Computed values

Compound; Space group; Theory; Remark; Energy of mixing from BaAgNiF6 and BaCuNiF6 in the C2 structure [meV/atom]
Ba2CuAgNi2F12; C2; DFT-LDA; doubtful: it includes the strain energy of another functional's geometry; 5.460